Computed values

With MACE-MPA-0 (machine-learned potential), we obtain for a sheet of PdTa2S3Se3 an enthalpy of formation of -0.78 eV atom⁻¹.

Calculations on the (110) surface plane of CdO2Zn [P4/mmm] (slab thickness = 11.5 Å) with r2SCAN yield an ionisation energy of 4.59 eV.

Calculations on neutral Nb_Li (site 1 of 2) in Li2NbO6Ta [R3] (40-atom simulation cell, with respect to the elemental phases) with PBE yield a defect formation energy of 3.02 eV.

With PW91, we obtain for CdGeO4Zn [Pmma] (remark: doubtful) a reciprocal of the direction-averaged inverse hole effective mass of 2.884 m₀.

Calculations on neutral B_i in Ru (36-atom simulation cell) with r2SCAN yield an electronic density of states near the Fermi level (within about 0.4 eV) of 0.729 states/eV per atom.

Calculations on DyPtBi [F-43m] with PBE+U yield a net magnetization of 1.63 μB per atom.

With PET-OMAD-S (machine-learned potential), we obtain for neutral Sb_Sn in rocksalt SbSn [Fm-3m] (in the antimony-rich limit, using a cell of 32 atoms) a defect formation energy of 0.06 eV.

Calculations on the (010) surface of RuNiSi2 [Pmn21] (10.9 Å film) with LAK yield a calculated energy band gap of 0.00 eV.